compound  space group  method  distance to the next valence band [eV]
orthorhombic Ca3 O7 Ti2  Imm2  r2SCAN meta-GGA  0.05
BaAgSb  I41md  r²SCAN+rVV10  0.63
K2LiInBi2  Ibam  r²SCAN+rVV10  0.05
tetragonal O15 Sr5 Ti4 Zr1  P4/mmm  r2SCAN meta-GGA  0.00
C14H8N2  P21/c  r²SCAN+rVV10  0.00
cubic Ba1 Cs1 H6 Rh1  F-43m  r2SCAN meta-GGA  0.00
monoclinic Br7 In1 Tl4  C2/m  r²SCAN+rVV10  0.28
orthorhombic B6 Li1 Si1  Cmce  r2SCAN meta-GGA  0.00
rhombohedral La1 O12 Sr3 Ta3  R3m  r2SCAN meta-GGA  0.00
monoclinic C12H10Br2CdN4S2  C2/c  r²SCAN+rVV10  0.09
monoclinic Li1 Pa1 Pd1 Te3  P21/m  r²SCAN+rVV10  0.07
rhombohedral Ba3 S8 Ta2  R-3m  r²SCAN+rVV10  0.11